Q: What does GGA-PBEsol give for In on the Al site in a sheet of AlAsSiS (1 in 12)?
A: The calculated widest band gap in the vicinity of the Fermi level is 1.694 eV and the calculated energy of the lowest unoccupied state relative to the highest occupied state is 1.694 eV.

Q: What does HSE06 hybrid DFT give for P substituting for N in Hf2N2O (I4/mmm) (1 in 10)?
A: The calculated widest band gap in the vicinity of the Fermi level is 2.365 eV and the calculated energy of the lowest unoccupied state relative to the highest occupied state is 2.365 eV.

Task: estimate the DFT-LDA result for a neutral Zn vacancy defect in cadmium mercury zinc sulfide Cd$_2$HgZnS$_4$ (P1, No. 1) (32-atom cell).
Answer: calculated widest band gap in the vicinity of the Fermi level 0.725 eV and calculated energy of the lowest unoccupied state relative to the highest occupied state 0.000 eV

Q: What does HSE06+D3(BJ) give for a neutral Hf vacancy defect in HfSeH$_2$ (R$\bar{3}$m, No. 166) (32-atom cell) (remark: doubtful: the moment doesn't fit the electron count, so bands are partly filled on this k-mesh)?
A: The calculated widest band gap in the vicinity of the Fermi level is 0.444 eV, the calculated energy of the lowest unoccupied state relative to the highest occupied state is 0.000 eV, the total spin magnetic moment of the cell is 0.750 μB and the highest spin moment of any atom is 0.503 μB.

Task: estimate the r2SCAN50 result for vanadium on the Ti site (site 3 of 3) in Ti$_3$SiO$_8$ (Pm, No. 6) (1 in 6).
Answer: calculated widest band gap in the vicinity of the Fermi level 7.551 eV, calculated energy of the lowest unoccupied state relative to the highest occupied state 7.551 eV, total spin magnetic moment of the cell 1 μB and highest spin moment of any atom 0.821 μB

Q: What does r2SCAN+rVV10 give for As substituting for N (site 2 of 8) in Zn3In2Ge3N8 (Pm) (1 in 16)?
A: The calculated widest band gap in the vicinity of the Fermi level is 0.393 eV and the calculated energy of the lowest unoccupied state relative to the highest occupied state is 0.393 eV.

Task: estimate the HSE06 hybrid DFT result for the cadmium zinc sulfide Cd$_5$ZnS$_6$ (R3, No. 146).
Answer: calculated widest band gap in the vicinity of the Fermi level 2.334 eV and calculated energy of the lowest unoccupied state relative to the highest occupied state 2.334 eV

Q: What does GGA-PBEsol give for ilmenite-type ZnTiO3 (R-3)?
A: The calculated widest band gap in the vicinity of the Fermi level is 3.029 eV and the calculated energy of the lowest unoccupied state relative to the highest occupied state is 3.029 eV.
When ZnTiO3 (R-3) is measured, the band gap is 3.06 eV.